Within LAK with a full core hole on r2SCAN geometries, an O atom (neighbours In at 2.05 Å (which has 5 O), In at 2.11 Å (6 O), In at 2.12 Å (5 O)) in amorphous In-Ga-O with In:Ga = 3:1 (quenched, defect-free, sample ID 8, 1 eV broadening applied, energy calibrant: measured ZnO peak) (remark: such values missed their lab check; a learned potential made the glass) is found to have an O K-edge XANES peak energy (peak 5 of 5) of 546.1 eV. Within HSE06 hybrid DFT, a substitutional manganese impurity at the hafnium site in ordered Hf0.5Zr0.5O2 (space group Pc) (polar orthorhombic phase, Hf and Zr in alternate (001) planes, charge +1, spin 2, about C1 symmetry, nucleus: O with 2 Hf at 2.01 to 2.23 Å and 1 Zr at 2.16 Å, 4.01 Å from the atom with the most spin) (remark: a state with opposed spins is lower; the ground state is unsure) is found to have a Fermi contact hyperfine coupling a_iso of ¹⁷O of -2.37 MHz, an anisotropic ¹⁷O hyperfine coupling constant b (A∥ = a + 2b) of -2.23 MHz, a ¹⁷O CQ of 1.73 MHz, a ηQ of 0.53, a net spin within the atom's Voronoi cell of 0.047 electrons and a net s-electron spin within the atom's projector augmented-wave sphere of 0.002 electrons. A loss peak (mostly the O-H stretch of hydrogen-bonded OH bonded to Si; the higher in wavenumber of 2 such) in the infrared difference spectrum (after less before, reacting groups only, field normal to the surface, 20 cm-1 line width) of the step Hf-O-H* + AlMe3 → Hf-O-AlMe2* + CH4 (earlier: HfCl4 binds at O-H and loses Cl as HCl, then H2O replaces the grafted group's Cl with OH, releasing HCl (three times)) on α-cristobalite SiO2(101) with 4.9 single silanols per nm² (1.6 nm² cell) was studied in r2SCAN+rVV10 (remark: such values missed their lab check in r2SCAN+rVV10; the product may have lower forms), where its harmonic wavenumber equals 3359 cm-1. Within HISS, substitutional Al on an In site with added F near the amorphous HfO2/amorphous In2O3 interface (0.3 Å deep in a-In2O3, measured from interface 1) (remark: one site in one model; its depth differs with its charge; not checked against measurements) is found to have a F binding energy at fixed charge state q = 0 (free-atom reference, positive = bound) of 1.88 eV. Within r2SCAN on HSE06 geometries, Mg on In's site next to Sn on In's site in bixbyite In2O3 (space group Ia-3) (charge +1, spin 1/2, on the In site with 6 O at a mean 2.18 Å and the In site with 6 O at a mean 2.19 Å, about C1 symmetry, nucleus: In with 6 O at 2.11 to 2.29 Å, 2.29 Å from the atom with the most spin) (remark: the isotropic part lacks core polarization) is found to have an A_iso(¹¹⁵In) of -59.9 MHz and an axial hyperfine parameter b for indium-115 (with A∥ = a + 2b) of -2.33 MHz. surface reaction SiH3CH3* → CH3* + SiH3* over Si-terminated C54-phase TiSi2(111) pre-covered by 5.9 I atoms per square nanometre (supercell area of 1.36 nm²) was studied in harmonic transition-state theory on r2SCAN+rVV10//rev-vdW-DF2 (remark: the same calculation in rev-vdW-DF2 missed its lab check on clean surfaces' barriers; the surface itself rearranges; the layer has a lower arrangement that the search missed; DFT didn't follow the whole path), where its log10 of the reverse rate coefficient in s⁻¹ per surface site at 300 °C, for unit coverages of the reacting species equals -0.6. WCl5 on GaN(0001) with 75% of top Ga sites capped by OH and 25% by H2O (coverage 0.95 per nm², reacted: split into WOCl4 (with O from the surface, unbound) and Cl (on Ga), 1 W-Cl bond opened) was studied in RPBE-D3//r2SCAN+rVV10 (remark: not checked against measurements; the slab has an unscreened polarization field; the surface is metastable, as it has a lower form; other products may be lower), where its reactive adsorption energy from the gas (negative if exothermic) equals -2.08 eV. the aqueous cleavage of the Ge-Ge bond of Ge(OGeH3)(GeH3)2-GeH3 (a cluster model of germanium under its native oxide) by HF (3 further explicit waters, etchant at 1 mol/L, direct path with no adduct) was studied in ωB97M-V/SMD//B3LYP-D4 (remark: this method missed its lab check), where its free energy of the pre-reaction complex with respect to the isolated reactants at 25 °C equals 17.0 kJ/mol, its first-step activation free energy measured from the separated reactants (Ge–F formation with Ge–Ge scission and H transfer, 25 °C) equals 139.9 kJ/mol, its free energy at 25 °C of the bond-cleaved intermediate with a new group on the centre, relative to the isolated reactants equals 122.0 kJ/mol and its Gibbs free energy of the product complex relative to the separated reactants at 25 °C equals 2.4 kJ/mol. Mn on Hf's site in HfSiO4 (space group I41/amd) (charge +1, spin 2, about Cs symmetry, nucleus: O with 1 Si at 1.57 Å and 1 Hf at 2.07 Å, 2.74 Å from the atom with the most spin) was studied in PBEsol on HSE06 geometries (remark: the ground state is unsure), where its Fermi contact hyperfine coupling a_iso of ¹⁷O equals -4.86 MHz, its anisotropic ¹⁷O hyperfine coupling constant b (A∥ = a + 2b) equals -7.17 MHz, its ¹⁷O CQ equals 3.54 MHz and its net spin within the atom's Voronoi cell equals 0.178 electrons. An O atom (bonded to 3 In and 1 Zn; 2.75 Å from the defect) at an O vacancy holding one H (charge -1; as H on metal; the missing O was bonded to 1 In, 1 Ga and 2 Zn; nearest metals Zn at 1.8 Å, Zn at 1.9 Å, Ga at 2.1 Å, In at 2.4 Å and In at 3.4 Å) in amorphous phase of In-Ga-Zn-O with 2:3:1 cation stoichiometry was studied in r2SCAN meta-GGA (remark: such values missed their lab check; a learned potential made the glass; metals trap two of the electrons, and in HSE06 such forms are almost never as stable as charge +1), where its ¹⁷O quadrupolar coupling constant C_Q equals -1.29 MHz and its asymmetry parameter η of the electric field gradient tensor equals 0.84. Within r2SCAN with half a core hole, an O atom (neighbours Ga at 1.84 Å (which has 3 O), Zn at 1.86 Å (3 O), Zn at 1.93 Å (4 O); 2.34 Å from the defect) at an O vacancy (charge 0; the missing O was bonded to 2 Ga and 1 Zn; nearest metals Ga at 1.5 Å, Ga at 1.6 Å, Zn at 2.4 Å, Zn at 3.1 Å and Ga at 3.2 Å) in amorphous Ga-Zn-O with Ga:Zn = 2:1 (1 eV broadening, energies calibrated against the measured ZnO peak) (remark: such values missed their lab check; a learned potential made the glass) is found to have an O K-edge absorption threshold (taken at a cross-section of 0.25 Mb) of 531.69 eV, an O K-edge XAS intensity-weighted average energy (IWAE, 528–548 eV) of 539.08 eV, a position of the 1st of 2 absorption peaks at the O K edge of 536.8 eV and an E_peak (O K-edge XAS, 2nd of 2 peaks) of 541.1 eV. TS-2 of aqueous HF2⁻ attack, with NH4⁺, cleaving the Ge–Si bond in Ge(OH)3-SiH3, a SiGe cluster model (3 further explicit waters, etchant at 1 mol/L, its parts already together, associative path; at this point: Ge-Si breaks and 2 H transfers) was studied in ωB97M-V/SMD//B3LYP-D4, where its WBI of the Ge–Si bond to the leaving group equals 0.08, its intrinsic atomic orbital (IAO) charge on the Ge center equals 1.80 e and its intrinsic atomic orbital (IAO) charge of the departing silicon equals -0.25 e. Within rev-vdW-DF2, an ordered monolayer of the sulfonic acid C8H18O3S (R-SO3H → RSO3* + H*, R = octyl, H* on a surface anion) on bare hexagonal La2O3(0001) (grafting density 3.74 molecules/nm², 2 per simulation cell) (remark: this kind of calculation missed its lab check; such changes were mostly too negative; includes a rearrangement of the surface) is found to have a WF shift vs. uncoated substrate (flat-band vacuum-level step) of -0.31 eV. Within r2SCAN+rVV10, polar Pca2₁ HfO2 containing Gd on 6.25% of cation sites together with compensating O-site vacancies on 1.56% of O sites ((001) film, +3% biaxial strain, one Hf30Gd2O63 SQS, lowest-barrier unconstrained switching path found, 32 f.u.) (remark: not checked against measurements; the path passes a structure below both polar states; its saddle is one of uniform reversal) is found to have a ferroelectric switching barrier of 23.2 meV per formula unit. Within r2SCAN meta-GGA, an O vacancy with added H near the interface of amorphous ZrO2 on amorphous Al2O3 (0.1 Å into the amorphous Al2O3 from interface 1) (remark: one site in one model; a nearby site is lower; a lower state of another sort isn't counted; not checked against measurements) is found to have a H binding energy at fixed charge state q = 0 (free-atom reference, positive = bound) of 3.58 eV. An O atom (neighbours Ga at 1.81 Å (which has 4 O), Ga at 1.92 Å (5 O), Zn at 1.94 Å (4 O)) in amorphous Ga-Zn-O with Ga:Zn = 1:1 (quenched, defect-free, sample ID 3, 1 eV broadening applied, energy calibrant: measured ZnO peak) was studied in r2SCAN with half a core hole (remark: not checked against measurements; a learned potential made the glass), where its absolute height of the 1st of 3 peaks in the oxygen K-edge absorption spectrum equals 1.16 Mb, its O K-edge XAS peak cross-section (peak 2 of 3) equals 0.97 Mb and its O K-edge XANES intensity at the top of peak 3 of 3 (as a cross section) equals 0.96 Mb.